Calculated properties

When trigonal CsSrBiBr<sub>6</sub> (cesium strontium bismuth bromide) (P312) is calculated with PBEsol+D3(BJ), the electron band mass is 1.10 mₑ.
When rhombohedral Ta-Ni-Ir compound Ta<sub>2</sub>Ni<sub>3</sub>Ir (R-3m) is calculated with vdW-DF-C09, the cell volume per atom is 13.3 Å^3/atom.
We ran HSE06+D3(BJ) on rhombohedral C5 P4 (R3c) and found that its theoretical energy gap is 3.52 eV.
When tetragonal F2 O2 P1 Y1 (P-4m2) is calculated with SevenNet-0 (machine-learned potential), the cell volume per atom is 12.6 Å^3/atom.
When tetragonal ordered Mg<sub>0.5</sub>Zn<sub>0.5</sub>O (P-4m2) (-1.5% isotropic strain within the (001) plane) is calculated with r2SCAN, the lattice parameter a is 3.182 Å, the c-axis length is 9.269 Å, the volumetric mass density is 4.307 g/cm3, the average nearest-neighbor distance ⟨d<sub>NN</sub>⟩ is 1.963 Å, the minimum distance from Zn to its nearest neighbors is 1.971 Å and the longest Zn–neighbour distance in the first coordination sphere is 1.977 Å.
We ran r2SCAN on Sc3Pt2Al (Immm) (-3% biaxial strain in the (001) plane) and found that its average DOS within approximately ±0.2 eV of the Fermi level is 0.577 states/eV per atom, its elastic strain energy is 19.16 meV/atom and its mean in-plane normal stress in the tension-positive convention is -5.752 GPa.
We ran r2SCAN on tetragonal Ti-Nb-Pd-Pt compound Ti<sub>6</sub>Nb<sub>2</sub>Pd<sub>3</sub>Pt (I4mm) and found that its average DOS within approximately ±0.4 eV of the Fermi level is 1.128 states/eV per atom and its maximum zone-centre vibrational frequency of the computational cell is 279.7 cm⁻¹.
When monoclinic Li<sub>5</sub>InO<sub>4</sub> (lithium indium oxide) (P2/m) is calculated with PBEsol, the electron band mass is 0.50 mₑ.